Calculated properties

AMSET without the carriers' screening of phonons (r2SCAN's bands fitted to HSE06's, with spin-orbit coupling) run on TlCuO (I41/a), temperature: 900, bands: hse06, carriers: electrons, doping: 19 finished: AMSET-calculated electron mobility μe at 900 K = 17 cm²/Vs, μe (AMSET, 900 K, second-best axis) = 21 cm²/Vs, POP share of the total electron scattering rate at 900 K (pure crystal) = 97 %, electron POP scattering rate at 900 K (undoped crystal) = 275.2 per ps, μn from AMSET at 900 K and 10¹⁹ electrons/cm³ = 16 cm²/Vs, electrical conductivity at an electron concentration of 10¹⁹ cm⁻³ and 900 K (AMSET) = 26 S/cm